* PtSi3P2 (P1, no. 1): DFT-r2SCAN effective mass of electrons 0.26 m_0
* MnMoS4 (Cmm2): r2SCAN+rVV10 effective mass of electrons 1.10 m_0
* K2ErSbTe4 (P2/m, no. 10): r2SCAN+rVV10 effective mass of electrons 0.26 m_0
* CaNi2O4 (P2/c, no. 13): r2SCAN+U effective mass of electrons 2.20 m_0
* Si(NH2)2F2 (C2/m, no. 12): r2SCAN+rVV10 effective mass of electrons 0.50 m_0
* CsRb2AlAs2 (Ibam, no. 72): r2SCAN+rVV10 effective mass of electrons 0.23 m_0
* Sr3CaRe2N6 (P-3m1, no. 164): DFT-r2SCAN effective mass of electrons 1.50 m_0
* sodium orthoborate (P21/c, no. 14): DFT-r2SCAN effective mass of electrons 0.52 m_0
* RbTi2(PO4)3 (R-3c): DFT-r2SCAN effective mass of electrons 9.80 m_0
* K3TlS3 (C2/m, no. 12): r2SCAN+rVV10 effective mass of electrons 0.42 m_0
* CeClF2 (Cmcm, no. 63): r2SCAN+U effective mass of electrons 20.00 m_0
* palladium diarsenide (C2/c, no. 15): DFT-r2SCAN effective mass of electrons 0.21 m_0
* BaCdPH (R-3m, no. 166): DFT-r2SCAN effective mass of electrons 0.39 m_0
* CaCrO(PO4) (C2/c, no. 15): r2SCAN+U effective mass of electrons 25.00 m_0
* La2MnCrO6 (P-1, no. 2): r2SCAN+U effective mass of electrons 0.96 m_0
* CsAgUTe3 (Cmcm, no. 63): r2SCAN+rVV10 effective mass of electrons 2.50 m_0